DFT results

| Compound | Functional | Most stable charge state for E$_F$ at midgap [e] |
|---|---|---|
| Mn interstitial within a freestanding 2H-WSe$_2$ monolayer | rev-vdW-DF2 | 0.00 |
| In_Mo in free-standing monolayer 2H-MoS$_2$ | r2SCAN+rVV10 | 0.00 |